Calculated properties

Calculations on Nd$_{4}$MgIr (F$\bar{4}$3m, No. 216) with r2SCAN yield a ΔH$_{f}$ of -0.4 eV per atom.